Calculated properties

| crystal | functional | remark | result |
|---|---|---|---|
| BiAlO3/NaSbO3 on LaAl0.5Ga0.5O3(001) | a dielectric-dependent hybrid with spin–orbit coupling | this method failed a lab check: barrier for electrons | conduction-band offset (NaSbO3 minus BiAlO3) -0.550 eV |
| Si0.09375Ge0.90625/Si0.3125Ge0.6875 on Si0.75Ge0.25(001) | HSE06 with spin–orbit coupling | - | conduction-band offset (Si0.3125Ge0.6875 minus Si0.09375Ge0.90625) -0.0948 eV; valence-band offset (Si0.09375Ge0.90625 minus Si0.3125Ge0.6875) 0.232 eV; calculated band gap Eg of Si0.09375Ge0.90625 0.634 eV; calculated band gap Eg of Si0.3125Ge0.6875 0.771 eV |
| interface of Ge0.90625Sn0.09375 with Si0.96875Sn0.03125, strained to Si0.71875Ge0.28125 (001) | HSE06 with spin–orbit coupling | - | conduction-band offset (Si0.96875Sn0.03125 minus Ge0.90625Sn0.09375) -0.435 eV; valence-band offset (Ge0.90625Sn0.09375 minus Si0.96875Sn0.03125) 1.07 eV; calculated band gap Eg of Ge0.90625Sn0.09375 0.329 eV; calculated band gap Eg of Si0.96875Sn0.03125 0.963 eV |
| In0.25Ga0.75As0.3125Sb0.6875/In0.25Al0.75Sb on InAs(001) | HSE06 with spin–orbit coupling | - | conduction-band offset (In0.25Al0.75Sb minus In0.25Ga0.75As0.3125Sb0.6875) 0.782 eV; valence-band offset (In0.25Ga0.75As0.3125Sb0.6875 minus In0.25Al0.75Sb) 0.108 eV; calculated band gap Eg of In0.25Ga0.75As0.3125Sb0.6875 0.336 eV; calculated band gap Eg of In0.25Al0.75Sb 1.23 eV |
| interface of ZnO with Cd0.1875Zn0.8125O, strained to Cd0.25Zn0.75O (10−10) | HSE06 with spin–orbit coupling | - | conduction-band offset (Cd0.1875Zn0.8125O minus ZnO) -0.322 eV; calculated band gap Eg of ZnO 2.32 eV; calculated band gap Eg of Cd0.1875Zn0.8125O 1.94 eV |
| interface of In0.75Ga0.25As with In0.3125Al0.6875As0.5625Sb0.4375, strained to InP (001) | HSE06 with spin–orbit coupling | - | conduction-band offset (In0.3125Al0.6875As0.5625Sb0.4375 minus In0.75Ga0.25As) 1.07 eV; valence-band offset (In0.75Ga0.25As minus In0.3125Al0.6875As0.5625Sb0.4375) -0.132 eV; calculated band gap Eg of In0.75Ga0.25As 0.448 eV; calculated band gap Eg of In0.3125Al0.6875As0.5625Sb0.4375 1.38 eV |
| interface of In0.9375Ga0.0625As with AlAs, strained to In0.46Al0.54As (001) | HSE06 with spin–orbit coupling | - | conduction-band offset (AlAs minus In0.9375Ga0.0625As) 0.785 eV; valence-band offset (In0.9375Ga0.0625As minus AlAs) 0.547 eV; calculated band gap Eg of In0.9375Ga0.0625As 0.348 eV; calculated band gap Eg of AlAs 1.68 eV |
| interface of GaAs0.1875Sb0.8125 with AlAs, strained to In0.375Al0.625As (001) | HSE06 with spin–orbit coupling | - | conduction-band offset (AlAs minus GaAs0.1875Sb0.8125) -0.194 eV; valence-band offset (GaAs0.1875Sb0.8125 minus AlAs) 1.26 eV; calculated band gap Eg of GaAs0.1875Sb0.8125 0.673 eV; calculated band gap Eg of AlAs 1.74 eV |
| interface of NaSbO3 with LaAl0.5Sc0.5O3, strained to LaAl0.5Sc0.5O3 (001) | a dielectric-dependent hybrid with spin–orbit coupling | this method failed a lab check: barrier for electrons | conduction-band offset (LaAl0.5Sc0.5O3 minus NaSbO3) 3.90 eV |
| interface of PbSnO3 with CaSnO3, strained to KTaO3 (001) | a dielectric-dependent hybrid with spin–orbit coupling | this method failed a lab check: barrier for electrons | conduction-band offset (CaSnO3 minus PbSnO3) 0.476 eV |
| In0.375Ga0.625As0.8125P0.1875/AlAs0.75P0.25 on GaAs(001) | HSE06 with spin–orbit coupling | - | conduction-band offset (AlAs0.75P0.25 minus In0.375Ga0.625As0.8125P0.1875) 0.208 eV; valence-band offset (In0.375Ga0.625As0.8125P0.1875 minus AlAs0.75P0.25) 0.695 eV; calculated band gap Eg of In0.375Ga0.625As0.8125P0.1875 1.04 eV; calculated band gap Eg of AlAs0.75P0.25 1.94 eV |
| interface of In0.8125Ga0.1875As with AlAs0.6875Sb0.3125, strained to In0.375Ga0.625As (001) | HSE06 with spin–orbit coupling | - | conduction-band offset (AlAs0.6875Sb0.3125 minus In0.8125Ga0.1875As) 0.897 eV; valence-band offset (In0.8125Ga0.1875As minus AlAs0.6875Sb0.3125) 0.263 eV; calculated band gap Eg of In0.8125Ga0.1875As 0.438 eV; calculated band gap Eg of AlAs0.6875Sb0.3125 1.60 eV |